Simulation summary

HSE06@PBE run on gallium aluminum arsenide (Ga4Al3As7) [Cm, #8], biaxial ε_∥ = -1.2%, (100) plane finished: calculated direct band gap = 2.089 eV
rev-vdW-DF2 run on GeBi3SbSe7 [P3m1, #156] finished: calculated direct band gap = 0.156 eV
GGA-PBEsol run on NaCsGeF6 [F-43m, #216] finished: calculated direct band gap = 5.840 eV
GGA-PBEsol run on NbFeSb [F-43m] finished: calculated direct band gap = 1.230 eV
r2SCAN meta-GGA run on copper gallium aluminum oxide (Cu2GaAlO4) [P-3m1, #164], biaxial ε_∥ = -2%, (0001) plane finished: calculated direct band gap = 2.688 eV
HSE06 hybrid DFT run on Sn3Ge4SeTe6 [Cm, #8], biaxial ε_∥ = -1%, (001) plane finished: calculated direct band gap = 0.592 eV
HSE06@PBE run on tungsten molybdenum telluride (WMoTe4), nanosheet finished: calculated direct band gap = 1.551 eV
GGA-PBEsol run on GeSi3O8 [C2/m], -1.6% biaxial strain in the (001) plane finished: calculated direct band gap = 4.206 eV